C₁₇H₁₂ClNO (P1̄)
functional: r²SCAN+rVV10
mean atoms-in-molecules (AIM) charge on C: 0.09 e
mean atoms-in-molecules (AIM) charge on H: 0.11 e
mean atoms-in-molecules (AIM) charge on O: -1.27 e
mean atoms-in-molecules (AIM) charge on N: -1.35 e
mean atoms-in-molecules (AIM) charge on Cl: -0.26 e

LiPbYF₆ (P3̄1c)
functional: r²SCAN shifted to the HSE06 gap with spin–orbit coupling
n∞: 1.58
optical permittivity ε_opt: 2.49
optical constant n at 589 nm: 1.60
long-wavelength refractive-index anisotropy: 0.004
optical birefringence at 589 nm: 0.004
Abbe value: 45